DFT results

Calculations on a F–Ge defect pair (F_C–Ge_Si) in 4H-carborundum (4H polytype, charge 0, spin 1/2, on the hexagonal site of Si and the quasi-cubic site of C, about C1 symmetry, nucleus: C with 4 Si at 1.83 to 1.88 Å, 1.83 Å from the atom with the most spin) with HSE06 yield a ¹³C hyperfine tensor eigenvalue with the smallest absolute value of 22.3 MHz, an intermediate-magnitude principal value of the ¹³C hyperfine tensor of 22.5 MHz, a largest-magnitude principal value of the ¹³C hyperfine tensor of 30.1 MHz and a core-polarization contribution to the ¹³C isotropic hyperfine coupling constant of -0.42 MHz.

With HSE06, we obtain for a substitutional Nb impurity in diamond (carbon) (charge -1, spin 1, about Td symmetry, nucleus: C with 3 C at 1.49 Å and 1 Nb at 1.90 Å, 1.9 Å from the atom with the most spin, mean of 4 alike) a ¹³C hyperfine tensor eigenvalue with the smallest absolute value of -11.2 MHz, an intermediate-magnitude principal value of the ¹³C hyperfine tensor of -12.0 MHz, a largest-magnitude principal value of the ¹³C hyperfine tensor of -12.0 MHz and a core-polarization contribution to the ¹³C isotropic hyperfine coupling constant of 2.38 MHz.